DFT results

According to r2SCAN, a Ca-on-K substitution in orthorhombic perovskite potassium niobate (1 in 6) has a substitution energy of -1.8 eV.
At the r2SCAN level, Bi substituting for Sn in FrSnTe3 [P-1] (1 in 6) shows a substitution energy of 0.8 eV.
At the PBEsol level, a Sn-on-As substitution in AlIn3P2As2 [Cmm2] (1 in 8) shows a substitution energy of 1.7 eV.
At the SevenNet-0 (machine-learned potential) level, Mo substituting for Ge in FeGe2 [I4/mcm] (1 in 16) shows a substitution energy of -0.8 eV.
According to HSE06, an Au-on-Nb substitution in AlNb2C MAX phase [P63/mmc] (1 in 16) has a substitution energy of 3.4 eV.
At the r²SCAN-L level, a Ta-on-Mn substitution in Al12Mn [Im-3] (1 in 4) shows a substitution energy of 0.6 eV.
At the HSE06 level, a Hf-on-Y substitution in AlGa4Au3Y2 [C222] (1 in 6) (remark: doubtful: it includes the strain energy of another functional's geometry) shows a substitution energy of 1.8 eV.
According to r2SCAN, a W-on-Mo substitution (next to 6 Mo and 2 Ta) in Mo8Ta [I4/mmm] (1 in 24) has a substitution energy of 0.0 eV.
At the r2SCAN level, a Cd-on-In substitution in InCuMgTe3 [Cm] (1 in 6) shows a substitution energy of 0.3 eV.
According to rev-vdW-DF2, Ti substituting for Hf in HfCoGe2 [P4/nmm] (1 in 8) (remark: doubtful: it includes the strain energy of another functional's geometry) has a substitution energy of 0.4 eV.
According to PBEsol, Fe substituting for Cr (site 3 of 3) in MoCr7 [R-3m] (1 in 28) has a substitution energy of 0.3 eV.
According to LDA, a Sn-on-Ga substitution in AlGaMgO4 [C2/m] (1 in 6) (remark: doubtful: it includes the strain energy of another functional's geometry) has a substitution energy of 3.5 eV.
According to PBEsol, a Bi-on-As substitution (next to 4 Y and 2 Zr) in ZrY3As4 [Cmmm] (1 in 16) has a substitution energy of 1.7 eV.
At the PET-MAD-S 1.6 (machine-learned potential) level, Ga substituting for Sn in La3Sn4Bi [I4/mcm] (1 in 16) shows a substitution energy of 0.1 eV.
According to r2SCAN, W substituting for Ta in HfZrTaSi6 [P2] (1 in 4) has a substitution energy of 0.6 eV.
According to r2SCAN, a Ge-on-Si substitution in Re4YSi2 [P42/mnm] (1 in 8) has a substitution energy of 0.8 eV.